{"formula": "amorphous indium gallium zinc oxide with an atomic ratio of In:Ga:Zn = 2:1:2", "case": "Ga atom (bonded to 4 O; to 5 O without the defect; 1.76 Å from the defect) at an O vacancy (charge 0; the missing O was bonded to 1 In, 1 Ga and 2 Zn; nearest metals Zn at 1.6 Å, Ga at 1.8 Å, Zn at 1.8 Å, In at 2.9 Å and Zn at 3.4 Å)", "xc": "r2SCAN meta-GGA", "remark": "not checked against measurements; a learned potential made the glass; with the core hole its sign may differ", "ΔEB(Ga 1s, initial state) with respect to the pristine-film Ga average [eV]": 0.03, "ΔEB(Ga 1s, initial state) with respect to the same site in the defect-free cell [eV]": 0.28}
{"formula": "gas-phase dissociation GeMe3(Me-amd) → GeMe2(Me-amd) + CH3", "case": "Me-amd: N,N'-dimethylacetamidinato", "xc": "PBE0-D3(BJ)//ωB97X-D3(BJ)", "remark": "not checked against measurements", "BDE at 0 K [eV]": 3.30}
{"formula": "polar orthorhombic (Pca21) Hf0.5Zr0.5O2 with Gd on 12.5% of the cation sites and compensating vacancies on 3.12% of the O sites", "case": "(001) film at 0% biaxial strain, one quasi-random Hf14Zr14Gd4O62 cell, single domain, axis 1 the long one and 3 along the polarization as counted from fluorite", "xc": "r2SCAN+rVV10", "remark": "not checked against measurements", "e33 piezoelectric coefficient [C m⁻²]": -0.87, "e31 piezoelectric coefficient [C m⁻²]": -0.22, "e32 piezoelectric coefficient [C m⁻²]": -1.16, "e15 piezoelectric coefficient [C m⁻²]": 0.20, "e24 piezoelectric coefficient [C m⁻²]": 0.69}
{"formula": "an isolated pair of neutral F and Cu atoms", "case": "lowest electronic state found, relative to the separate atoms", "xc": "scalar-relativistic r2SCAN", "remark": "not checked against measurements", "interaction potential at an internuclear distance of 0.15 Å [eV]": 8901.5, "interaction potential at an internuclear distance of 0.2 Å [eV]": 5045.3, "interaction potential at an internuclear distance of 0.25 Å [eV]": 3158.5, "interaction potential at an internuclear distance of 0.3 Å [eV]": 2129.8, "interaction potential at an internuclear distance of 0.35 Å [eV]": 1449.8, "interaction potential at an internuclear distance of 0.4 Å [eV]": 989.0}
{"formula": "reaction Co(acac)3(g) + 3/2 SiH3Cl(g) → CoSi(s) + 9/4 CH3CHCHC(CH3)O(g) + 1/2 SiHCl3(g) + 15/4 CO(g) + 7/2 H2(g)", "case": "acac: acetylacetonate", "xc": "optB88-vdW//rev-vdW-DF2", "remark": "this method missed its lab check, putting depositions too far uphill", "electronic energy change of the reaction, ΔE [eV]": 5.28, "free energy change of the reaction at 200 °C, 1 bar of each gas [eV]": -0.98, "free energy change of the reaction at 300 °C, 1 bar of each gas [eV]": -2.12, "free energy change of the reaction at 400 °C, 1 bar of each gas [eV]": -3.25}
{"formula": "Ta2C", "sg": "P-3m1", "case": "Cu_Ta defect, rich limits set by the pure elements or spontaneous vacancies, ignoring other compounds", "xc": "optB86b-vdW on r2SCAN geometries", "remark": "not checked against measurements", "dissolution energy of Cu from bulk Cu (Ta-rich) [eV]": 3.38, "dissolution energy of Cu from bulk Cu (C-rich) [eV]": 2.38}
{"formula": "amorphous In-Ga-Zn oxide (In:Ga:Zn = 3:1:2)", "case": "In atom (bonded to 5 O; 2.54 Å from the defect) at an O vacancy (charge 0; the missing O was bonded to 3 In and 1 Zn; nearest metals Zn at 1.6 Å, In at 1.9 Å, In at 2.5 Å, In at 2.9 Å and In at 3.1 Å)", "xc": "r2SCAN meta-GGA", "remark": "not checked against measurements; a learned potential made the glass; it may ionize in a larger cell; with the core hole its sign may differ", "ΔEB(In 1s, initial state) with respect to the pristine-film In average [eV]": 0.07, "ΔEB(In 1s, initial state) with respect to the same site in the defect-free cell [eV]": -0.17}
{"formula": "gas-phase SiCl3(NSi2H6) fragmenting into SiCl2(NSi2H6) and atomic chlorine", "xc": "B2GP-PLYP-D3(BJ)//ωB97X-D3(BJ)", "remark": "not checked against measurements", "BDE at 0 K [eV]": 4.72}
{"formula": "BN", "sg": "F-43m", "case": "full screw dislocation, Burgers vector 1/2⟨110⟩, line along ⟨110⟩, lowest core structure found, dipole array with cores 13 Å apart", "xc": "r2SCAN meta-GGA", "remark": "not checked against measurements", "Ec at r0 = b [eV/Å]": 1.299, "E_core + Eel per unit length of dislocation [eV/Å]": 2.619, "Kb²/4π [eV/Å]": 1.261, "ΔV/L of the dislocation [Å³/Å]": 1.7}
{"formula": "amorphous InGaZnO4", "case": "O atom (bonded to 2 In and 1 Ga; 3.50 Å from the defect) at interstitial H (charge -1; as a hydroxyl; nearest metals Zn at 2.3 Å, Ga at 2.3 Å, Ga at 2.5 Å, Ga at 2.6 Å and Zn at 2.9 Å)", "xc": "LAK on r2SCAN geometries", "remark": "such values missed their lab check; a learned potential made the glass; it may ionize in a larger cell; metals trap two of the electrons, and in HSE06 such forms are almost never as stable as charge +1", "electric quadrupole coupling constant C_Q of the O-17 nucleus [MHz]": 3.93}
{"formula": "bare Rh(111) surface", "case": "surface Rh atom (bonded to 9 Rh, and to O of the adsorbate; 0.1 Å above the adsorbate-free surface's top heavy atom; one of 2 alike) beside intact adsorbed MoO2Cl2, coverage 1.01 per nm²", "xc": "r2SCAN+rVV10", "remark": "at best metastable, as a reacted form is lower", "Rh-Rh bond length (min) [Å]": 2.65, "maximum bond distance r_max(Rh–Rh) [Å]": 2.77, "substrate–adsorbate bond distance d(Rh–O) [Å]": 2.09}
{"formula": "reaction in water in which H2O2, acting with the F⁻ anion, oxidizes the Si–Ge bond of SiH2(GeH3)-GeH3 (a molecular model of SiGe)", "case": "3 further explicit waters, etchant at 1 mol/L, its parts already together, multistep oxidation", "xc": "PBE0-D3(BJ)/SMD//B3LYP-D4", "remark": "this method missed its lab check; the change with temperature is unreliable; ωB97M-V's barriers for Ge and SiGe are far above those from measured etch rates", "log₁₀(k_TST/s⁻¹) per bond (80 °C, [preassociated etchant] = 1 M)": -2.4}
{"formula": "freestanding ZrO2 membrane with (010) faces and 6 cation layers, derived from the polar oIII polymorph (Pca2_1)", "case": "polar axis c, at +3% biaxial strain, bare", "xc": "PBEsol on r2SCAN+rVV10 geometries", "remark": "not checked against measurements", "total energy of the uncleaved crystal at matching strain relative to that of undeformed monoclinic bulk (space group P21/c) [meV per cation]": 128.1}
{"formula": "alpha-quartz SiO2", "case": "Pt_i defect, charge 0, atom: O with 2 Si at 1.67 to 1.68 Å and 1 Pt at 2.07 Å, 2.1 Å from the defect", "xc": "r2SCAN ΔSCF", "remark": "such values missed their lab check", "binding-energy shift of the O 1s photoemission peak from its position in the defect-free material [eV]": 1.11, "initial-state contribution to the O 1s core-level shift relative to the perfect crystal [eV]": 1.61, "final-state relaxation contribution to the O 1s BE shift from the perfect-lattice value [eV]": -0.50}
{"formula": "surface reaction Si2H6_ads → SiH3SiH2_ads + H_ads on Mo(110) with 2.9 × 10¹⁴ cm⁻² of preadsorbed (CH3)3CN", "case": "1.75 nm² cell", "xc": "RPBE//rev-vdW-DF2", "remark": "the saddle is mainly another motion than the bond's breaking", "apparent activation barrier, referenced to the gas-phase reactant [eV]": 0.99}
{"formula": "gas-phase conversion of Al(CH3)3 to Al(NH2NH)(CH3)2 via protonolysis by N2H4 with release of CH4", "xc": "PBE0-D3(BJ)//ωB97X-D3(BJ)", "ΔH_rxn at 298 K [kJ/mol]": -98.3}
{"formula": "pristine Ru(0001)", "case": "reaction [C4H9S]* + MoO2Cl2 → Cl* + [C4H9S]MoO2Cl* at a full inhibitor layer of butanethiol (bound by BuSH → C4H9S* + ½ H2; 5.7 per nm²), 1.57 nm² cell, gas at 10 Pa", "xc": "transition-state theory on rev-vdW-DF2//r2SCAN+rVV10", "remark": "not checked against measurements; from a constrained structure, not a true saddle; the separated products may be too high; the top may be a constrained point on the way into the layer; with estimated vibrations", "log10 of net reaction events per site per second at 250 °C, disregarding competing reactions": -23.4, "log10 of net reaction events per site per second at 400 °C, disregarding competing reactions": -18.3, "log10 of net reaction events per site per second at 550 °C, disregarding competing reactions": -15.0}
{"formula": "the reaction SiIOCH3* → CH3O* + SiI* on Si-terminated TaSi2(10-12)", "xc": "rev-vdW-DF2", "remark": "this method missed its lab check; a pose with a barely broken bond is lower", "activation energy (Ea) relative to the adsorbed reactant state [eV]": 0.03}
{"formula": "amorphous In-Zn oxide (In:Zn = 1:2)", "case": "In atom (bonded to 5 O at 2.09 to 2.22 Å), defect-free, quenched sample 1", "xc": "HSE06 on r2SCAN geometries", "remark": "such values missed their lab check, which had only other elements; a learned potential made the glass; the sign means little, as η is near 1", "¹¹⁵In nuclear quadrupole coupling constant (C_Q) [MHz]": 272}
{"formula": "Sb_Pt in PtSi(011) (Si-terminated, site depth 4.0 Å)", "case": "axes b < a < c", "xc": "rev-vdW-DF2", "remark": "metastable, as a structure with a displaced host atom lies lower", "h_Sb above the clean-surface top atomic plane [Å]": -3.87, "off-site displacement of Sb [Å]": 0.19, "distance from the antimony atom to its nearest silicon neighbor [Å]": 2.60, "distance from the antimony atom to its nearest platinum neighbor [Å]": 2.84, "Bader net atomic charge Q(Sb) [e]": 0.31, "maximal displacement magnitude among host atoms [Å]": 0.35}
{"formula": "Pd2Si", "sg": "P-62m", "case": "freestanding nanowire (growth direction [0001], diameter 0.96 nm), 18 atoms per repeat, as Pd12Si6, 300 K, current along the wire", "xc": "PBEsol + non-self-consistent spin-orbit coupling on rescaled r2SCAN geometries", "remark": "not checked against measurements", "ballistic conductance [G₀]": 6.61, "conductance per unit cross-section in the ballistic limit [×10¹⁵ S/m²]": 0.713, "ballistic conductance per unit area relative to bulk": 1.50, "σ/σ_bulk (same constant τ)": 1.23}
{"formula": "Rh(C2H5)Cl2 adsorbed on Al/Rh-terminated RhAl(110)", "xc": "rev-vdW-DF2", "Bader net charge Q_ads [e]": -1.23, "work function change upon adsorption at one adsorbate per 1.01 nm² [eV]": -0.18, "highest harmonic vibrational frequency of the adsorbate [cm^-1]": 3058}
{"formula": "Re2P", "sg": "Pnma", "case": "r2SCAN structure, axes b < a < c", "xc": "PBEsol + Boltzmann transport with a constant mean free path", "remark": "the same calculation in r2SCAN missed its lab check", "effective carrier density derived from the magnitude of the averaged Hall coefficient at 295 K [×10²² cm⁻³]": 7.90, "Hall mobility μH at 295 K per nanometer of mean free path [cm²/(V s)]": 0.612}
{"formula": "transition structure for PtH(CH2CHCH2)2(NH2) formation from Pt(CH2CHCH2)2 and NH3 by gas-phase oxidative addition", "case": "singlet path", "xc": "ωB97X-D3(BJ)", "imaginary frequency magnitude [cm^-1]": 697, "Hirshfeld charge of the first reactant fragment [e]": 0.11}
{"formula": "the reaction Al(CH3CH(CH2)CH3)2(CH3)* → Al(CH3CH(CH2)CH3)2* + CH3* on Al-terminated γ-TiAl(110)", "xc": "r2SCAN+rVV10//rev-vdW-DF2", "remark": "the same calculation in rev-vdW-DF2 missed its lab check; the slab's lower magnetic state isn't used", "activation energy (Ea) relative to the adsorbed reactant state [eV]": 0.01, "apparent activation barrier, referenced to the gas-phase reactant [eV]": -1.37}
{"formula": "the Zr adatom on Si/Zr-terminated CrB-type ZrSi(111)", "case": "ideal cut, lowest-energy termination", "xc": "r2SCAN meta-GGA", "remark": "not checked against measurements; uses lower magnetic states in which it wasn't relaxed; the path runs obliquely to this direction", "jump attempt frequency along [1-10] in Vineyard's harmonic transition state theory [THz]": 33, "magnitude of the imaginary phonon frequency at the diffusion saddle point, along [1-10] [THz]": 1.8}
{"formula": "Mo3Si", "sg": "Pm-3n", "case": "isolated 0.67 nm thick (100) slab, 5 atomic layers, both faces Mo/Si-terminated, 300 K, current along the more conductive in-plane <100> axis", "xc": "RPBE on rescaled r2SCAN geometries", "remark": "not checked against measurements", "conductance per unit width in the ballistic limit [G₀/nm]": 7.94, "conductance per unit cross-section in the ballistic limit [×10¹⁵ S/m²]": 0.908, "ballistic conductance per unit area relative to bulk": 1.13, "σ/σ_bulk (same constant τ)": 0.944}
{"formula": "TiN", "sg": "Fm-3m", "case": "vacancy-mediated Mn diffusion, on N's site, paired with a vacancy of N", "xc": "RPBE on r2SCAN geometries", "remark": "the same calculation in r2SCAN missed its lab check", "Q at fixed vacancy concentration [eV]": 2.00}
{"formula": "intrinsic stacking fault on (111) in a random diamond-cubic Si0.917Ge0.083 alloy", "case": "without segregation", "xc": "PBEsol on r2SCAN geometries", "remark": "the same calculation in r2SCAN missed its lab check", "fault energy γ [mJ/m²]": 36.1}
{"formula": "m-Hf0.5Zr0.5O2 (001) slab in vacuum (P21/c, 6 cation layers)", "case": "Hf and Zr in alternate planes, with 2 H2O taken up on each face per 27 Å² cell", "xc": "r2SCAN+rVV10", "remark": "not checked against measurements", "longitudinal surface stress along the 5.11 Å edge of the surface cell (negative if compressive) [N/m]": 0.06, "surface stress component perpendicular to the 5.11 Å axis (positive in tension) [N/m]": 1.30, "surface shear stress magnitude along the 5.11 Å cell vector [N/m]": 0.57}
{"formula": "supported Mo_2 cluster on a (2×1)-reconstructed Si0.5Ge0.5(100) slab with fully H-capped dimers (one H on each of the two atoms)", "case": "lowest form found, including any reaction with the surface", "xc": "r2SCAN+rVV10", "remark": "this method missed its lab check; it reacts with the surface, and a lower structure may well be missing", "excess energy per atom relative to the bulk metal [eV]": 2.53, "binding energy per atom relative to free atoms (positive = bound) [eV]": 3.46}
{"formula": "C on Se's site in free-standing monolayer WSe2 (2H) under 2% biaxial tension", "xc": "r2SCAN+rVV10", "remark": "such values missed their lab check", "(0/-) thermodynamic transition level above the valence band edge [eV]": 1.18, "(0/-) thermodynamic transition level below the conduction band edge [eV]": 0.27, "defect level ε(0/-1) with respect to the vacuum level [eV]": -4.25}